Calculated properties

## Au3CoSn3 (R-3)
rev-vdW-DF2 results
remark: doubtful: it includes the strain energy of another functional's geometry
formation energy: 0.01 eV per atom

## SrCa3Ru2Ga2 (Cm), +3.38% shear strain between [010] and [100]
r²SCAN+SOC results
density of states within about 0.4 eV of the Fermi level: 0.641 states/eV per atom

## CuAgIrBr6 (R3), +1.2% biaxial strain in the (0001) plane
rVV10 results
density of states within about 0.2 eV of the Fermi level: 0.891 states/eV per atom
energy relative to the unstrained cell: 1.632 meV/atom
mean in-plane stress, positive in tension: 0.835 GPa

## Pd4Mn5 (Immm)
r2SCAN results
remark: not the ground state; doubtful: it relaxed to a cell whose proportions differ from the given one's by over 8%; without LO-TO splitting
highest zone-center phonon: 234 cm⁻¹